Calculations on Ge substituting for As (site 2 of 6) in GaAl5As6 (space group Cm) (1 in 18) with PBE yield a cell parameter a of 15.07 angstrom, a lattice parameter b of 4.055 angstrom, a unit-cell parameter c of 9.680 angstrom, an average nearest-neighbor distance at the 4-coordinate dopant site of 2.468 angstrom and a per-atom volume change ΔV/V0 of 0.291 %. Calculations on ordered CsBr0.5Cl0.5 (space group P4/mmm, #123) with GW (G0W0@PBE) yield a computed energy gap of 7.24 eV.